Calculated properties

formula & space group & functional & VRH shear modulus G [GPa] & Hill-averaged Young's modulus [GPa] & C11 [GPa] & C12 [GPa] & C13 [GPa] & C33 [GPa] \\
\hline
TaNbN₂ & P3m1 & PET-OMAD-S (machine-learned potential) & 46.90 & 132.4 & 271.8 & 202.8 & 220.1 & 519.6 \\